Simulation summary

monoclinic ZrO₂ (No. 14), Ti_{Zr}–Oᵢ, charge +1, spin 1/2, about C1 symmetry, nucleus: Zr with 8 O at 2.05 to 2.78 Å, 2.78 Å from the atom with the most spin / HSE06 hybrid DFT (remark: the isotropic part is numerically unsure by about 3 MHz; the isotropic part lacks core polarization) / isotropic hyperfine parameter a for zirconium-91 -2.74 MHz